Simulation summary

monoclinic Hf2CoGe in P2_1/m was studied in SevenNet-0 (machine-learned potential) (remark: doubtful: it relaxed to a cell whose proportions differ from the given one's by over 8%), where its volume equals 17 Å³ per atom.
Within WC, rhombohedral Cu2AuSn4 in R-3m (under 2.5 GPa) is found to have a calculated band gap of 0.0 eV.
Within HSE, tetragonal RuCo3Pt2Ni2 in P-4m2 (under 4 GPa) is found to have a net moment of 1.3 μB per atom.
Within r2SCAN+D3(BJ), TaW2S4Se2 in P3m1 (+1.5% biaxial strain in the (0001) plane) is found to have a strain normal to the (0001) plane of -0.436 %.
monoclinic Ni2Ge2TeSe in P2_1 was studied in PET-OMat-S (machine-learned potential), where its bulk modulus equals 94 GPa.
Within PET-OMAD-S (machine-learned potential), tetragonal MgAg5Zn2 in I4/mmm is found to have an energy of formation of -0.1 eV per atom.
Within DFT-LDA, α-N in Pa-3 (under 1.5 GPa) (remark: doubtful) is found to have a hole mass (harmonic mean over directions) of 5.865 m_e.
Within SCAN+rVV10, rhombohedral NaBrF2 in R-3m is found to have a hole mass (harmonic mean over directions) of 1.202 m_e.
Within HSEsol, orthorhombic ZnGaSnBi3 in Imm2 ([001]–[100] shear strain: +4.5%) is found to have a density of states within about 0.2 eV of the Fermi level of 0.084 states/eV per atom.
orthorhombic GaVO4 in Cmcm (uniaxial strain ε = +1.5% along [100]) was studied in r²SCAN, where its volume equals 12 Å³ per atom.
Within r²SCAN, NbO in Pm-3m (+4.5% shear strain between [001] and [110]) is found to have a density of states within about 0.2 eV of the Fermi level of 0.350 states/eV per atom, an energy relative to the unstrained cell of 9.419 meV/atom and a shear stress of 5.380 GPa.
TaNb3Fe8 in R3m (no spin) was studied in r²SCAN, where its volume equals 12 Å³ per atom.